DFT results

With r2SCAN molecular dynamics, we obtain for the recoil ejection of HfCl from the surface of aminated monoclinic HfO2(001), with 3.8 bridging NH2 and 3.8 bridging OH per nm², then modified (added HCl: 1.9 per nm²) (kick along the outward normal to the group HfCl as a whole with ligands that it shared with its neighbours, which has 6 Hf-O and 1 Cl-Hf bonds to the surface and whose Hf lies 3.18 Å below the highest atom, 1.06 nm² cell at 0 K, one trajectory after a recoil of 25.11 eV) (remark: may be off, as the trajectory didn't conserve energy well) a ΔE_pot at 369.41 fs of 18.63 eV, a ΔE_pot at 423.79 fs of 18.31 eV and a ΔE_pot at 479.97 fs of 17.70 eV.